{"compound": "Ru-substituting W at the [001] symmetric tilt Σ5 (310) grain boundary in CsCl-type RuAl", "system": "A = 0.84 nm² per solute", "method": "RPBE", "remark": "not checked against measurements", "segregation energy at the most stable site, relative to a substitutional site in bulk RuAl (negative = favorable segregation) [eV]": -1.17}